Computed values

Zn at the Σ5 (310)[001] symmetric tilt grain boundary in fcc Al (one solute atom per 1.01 nm²) was studied in DFT-PBEsol (remark: the same calculation in r2SCAN missed its lab check), where its segregation energy at the preferred site with respect to the substitutional position in bulk Al (negative = exothermic) equals -0.15 eV.